AlAuS₂ [C2/c] by r2SCAN shifted to the HSE06 gap → calculated E_onset − Eg 0.58 eV, direct absorption onset at α = 10 μm⁻¹ 3.05 eV, 589 nm absorption coefficient due to k-conserving transitions 1.3 per μm, limiting efficiency of a 0.5-micrometre-thick solar cell based on the direct absorption spectrum 13.5 %
Br₂HfS₂ [P1̄] by r2SCAN+rVV10 shifted to the HSE06 gap → calculated E_onset − Eg 0.10 eV, direct absorption onset at α = 10 μm⁻¹ 4.03 eV, 589 nm absorption coefficient due to k-conserving transitions 0.00 per μm, limiting efficiency of a 0.5-micrometre-thick solar cell based on the direct absorption spectrum 9.0 %